Calculated properties

With HSE06, we obtain for S on Si's site in 4H-SiC (P63mc) (4H polytype, charge -1, spin 1/2, on the quasi-cubic site of Si, about Cs symmetry, nucleus: C with 1 S at 1.87 Å and 3 Si at 1.88 Å, 3.27 Å from the atom with the most spin) a net spin on the atom (in its Voronoi cell) of 0.133 electrons, a net s spin on the atom (in its PAW sphere) of 0.010 electrons and a net p spin on the atom (in its PAW sphere) of 0.069 electrons.
With PBEsol on HSE06 geometries, we obtain for the In_Hf-Cu_i associate in monoclinic hafnia (charge -1, spin 1/2, about C1 symmetry, nucleus: Hf with 7 O at 2.07 to 2.28 Å and 1 Cu at 2.69 Å, 2.69 Å from the atom with the most spin) (remark: this charge is never the stable one) a net spin on the atom (in its Voronoi cell) of 0.084 electrons.